Al₂Ge₂O₇ [P2₁/m], substitutional Sb impurity at the Ge site (site 1 of 2), 1 in every 8 substituted; DFT (PBEsol); total spin moment per cell 0.967 μ_B; maximum atom-resolved spin moment 0.180 μ_B
Mg₃Nb₆O₁₁ [P-3m1], substitutional Be impurity at the Mg site (4-fold site), 1 in every 9 substituted; r²SCAN+D3(BJ)-ATM; substitutional energy 1.42 eV
ZrRuRhGa(1 1 0) slab [F-43m], film 8.8 angstroms in thickness; SCAN+rVV10 (remark: doubtful: it includes the strain energy of another functional's geometry); E_surf 2.41 J m-2
Y₂In₄O₉ [Cm]; HSE06 hybrid DFT; calculated energy gap 3.05 eV
Mo₃B₂ [P4/mbm]; SG4; density of states within about 0.4 eV of the Fermi energy 0.525 states/eV per atom
TaCo(1 1 0) slab [Cmcm], film 8.5 angstroms in thickness; r2SCAN meta-GGA; E_vac − EF 4.16 eV
LaCoIrGe₂(1 0 0) slab [I-4m2], film 6.1 angstroms in thickness; r2SCAN meta-GGA; E_surf 1.58 J m-2
Mo₄NiCuAl₁₀ [Pmmm], neutral vacancy on the Al sublattice (next to 8 Al and 4 Mo), 32-atom cell, chemical potentials of the pure elements; r2SCAN meta-GGA; formation energy E_f 2.35 eV
InAl₅As₃Sb₃ [P3m1], substitutional S impurity at the Sb site (site 3 of 3), 1 in every 9 substituted; PET-OMat-S+D3(BJ) (machine-learned potential); substitutional energy -1.13 eV
La₂Pd₄AuSb₃ [C222], substitutional Cd impurity at the Sb site (4-fold site), 1 in every 9 substituted; HSE06 hybrid DFT; density of states within about 0.4 eV of the Fermi energy 0.367 states/eV per atom
In3SbTe6 [P21/m], Se substituting for Te (site 1 of 6), 1 in 24; PET-OMAD-S+D3(BJ) (machine-learned potential); substitutional energy -0.35 eV
Sc₄As₂SeS [P2/m]; r²SCAN-L; density of states within about 0.4 eV of the Fermi energy 0.420 states/eV per atom
In₃Ga₃As₂Sb₄ [Pmm2], substitutional Cd impurity at the Ga site (site 1 of 3), 1 in every 6 substituted; PET-MAD-S 1.6 (machine-learned potential); substitutional energy 0.56 eV
CoNi₃ [R-3m]; r2SCAN meta-GGA (remark: doubtful: a label or description may not fit the structure that was computed); elastic stiffness coefficient c11 320.0 GPa; elastic stiffness coefficient c12 184.7 GPa; elastic stiffness coefficient c13 103.7 GPa; elastic stiffness coefficient c33 374.3 GPa; elastic stiffness coefficient c44 -7.83 GPa
MgHfBi(1 0 0) slab [P4/nmm], film 10.8 angstroms in thickness; DFT-LDA; density of states within about 0.2 eV of the Fermi energy 0.507 states/eV per atom
Pt₄Pd₃Al [C2/m], substitutional Ga impurity at the Al site, 1 in every 4 substituted; MS0; density of states within about 0.4 eV of the Fermi energy 0.897 states/eV per atom